Simulation summary

When the 197Au Mössbauer spectrum of Ca3Ag8Au (R3m) is calculated with r²SCAN, the gold quadrupole splitting Δ is -0.05 mm/s.
When holes in tetragonal barium gallium aluminum sulfide (BaGaAlS4) (P4/nbm, #125) is calculated with HSE06 with spin–orbit coupling, the absolute Seebeck coefficient S(T = 300 K) at doping level N = 1e+18 cm⁻³ is 566 μV/K, the absolute Seebeck coefficient S(T = 300 K) at doping level N = 1e+19 cm⁻³ is 373 μV/K, the absolute Seebeck coefficient S(T = 300 K) at doping level N = 1e+20 cm⁻³ is 205 μV/K and the absolute Seebeck coefficient S(T = 300 K) at doping level N = 1e+21 cm⁻³ is 69 μV/K.
When rhombohedral nickel gold selenide (NiAuSe2) (R-3m, #166) is calculated with r²SCAN, the Vzz at the Au nucleus is -39.5 ×10²¹ V/m² and the asymmetry parameter η of the Au EFG tensor is 0.00.
When Ag2RhF8 (C2/m) is calculated with r2SCAN shifted to the HSE06 gap, the direct absorption coefficient at 589 nm is 41 per μm.
When orthorhombic molybdenum iron germanide (MoFe14Ge) (Cmmm, #65) is calculated with r2SCAN with spin–orbit coupling, the magnetic anisotropy constant K is 0.31 MJ/m³, the magneto-crystalline anisotropy energy E_MCA is 0.027 meV per magnetic atom, the μ₀H_K is 0.37 T, the magnetic hardness parameter κ is 0.30 and the theoretical limit of the magnetic energy product (BH)_max is 519 kJ/m³.
When CaMn(SO4)2 (C2/m) is calculated with r2SCAN with spin–orbit coupling, the magnetic anisotropy constant K is 0.024 MJ/m³.
We ran r²SCAN on TaVIr2 (P4/mmm) and found that its Vzz at the Ta nucleus is -3.14 ×10²¹ V/m², its asymmetry parameter η of the Ta EFG tensor is 0.31, its Ta quadrupolar coupling magnitude is 241 MHz and its Ta NQR frequency ν_NQR (highest line) is 51.1 MHz.
When trigonal Rh7Ir2 intermetallic (P-31m, #162) is calculated with r²SCAN, the Vzz at the Ir nucleus is 1.51 ×10²¹ V/m², the asymmetry parameter η of the Ir EFG tensor is 0.00, the Ir quadrupolar coupling magnitude is 29.7 MHz and the Ir NQR frequency ν_NQR (highest line) is 14.9 MHz.